DFT results

With LDA, we obtain for a film, in (100) orientation, of Y₈Ti (about 10 Å thick ({110} on the underlying cubic axes)) a DOS within ~0.2 eV of E_F of 1.734 states/eV per atom.

Calculations on a neutral Sr interstitial in Ba2Sr2Cu (P4/mmm) (30-atom cell, from the pure elements) with vdW-DF2 (remark: doubtful: it includes the strain energy of another functional's geometry) yield a formation enthalpy of 0.69 eV.

In the lab, CdS (F-43m) shows an electronic permittivity of 5.27 (zincblende) and a refractive index of 2.5 (hawleyite, at 589 nm). With PBEsol, we obtain for hawleyite (CdS) (remark: doubtful) a mean high-frequency relative permittivity of 6.641 and an orientationally averaged refractive index in the long-wavelength limit of 2.577.

Calculations on the neutral P self-interstitial in Y₈P₃Se₄S (#166) (32-atom cell, from the pure elements) with r2SCAN yield a formation enthalpy of 2.22 eV.

Calculations on a neutral Te-on-W antisite in WMoSe3Te (P-6m2) (48-atom cell) with vdW-DF2 (remark: doubtful: the moment doesn't fit the electron count, so bands are partly filled on this k-mesh) yield a net spin magnetic moment per cell of 0.679 Bohr magnetons and a highest spin moment of any atom of 0.225 Bohr magnetons.

With r2SCAN+rVV10, we obtain for a 2D form of NiCuS₄ a DOS within ~0.4 eV of E_F of 0.392 states/eV per atom.

Calculations on the (110) surface of In₂AsBi (#122) (4.6 Å film) with HSE06 yield a calculated E_g (direct) of 1.932 eV.

With r2SCAN+SOC, we obtain for a 2D form of AlSiTe (#166) (2 layers) an E_vac − E_VBM of 4.80 eV.

With HSE06, we obtain for the (110) surface of V₂AuS₄ (#44) (15.3 Å film) an E_vac − E_F of 5.16 eV.

With r2SCAN+D3(BJ), we obtain for BiSe2 (C2/m) a V/N of 27.8 Å³ per atom.

With HSE06, we obtain for the (001) surface of RuSeTe (#198) (9.2 Å film) a calculated E_g (direct) of 1.300 eV.

Calculations on the (001) surface of V₂Al₃ (#213) (6.6 Å film) with r2SCAN+D3(BJ)-ATM yield a surface energy of 2.04 J/m^2.